Computed values

When MnLaSiN in P4/nmm, tetragonal (-3.6% uniaxial strain along [001]) is calculated with BEEF-vdW, the E(ε) − E(0) is 13.76 meV atom⁻¹ and the uniaxial stress (tension positive) is -7.687 GPa. When Pt2Ge3 in P6_3/mmc, hexagonal is calculated with r²SCAN, the formation energy per atom is -0.4 eV/atom.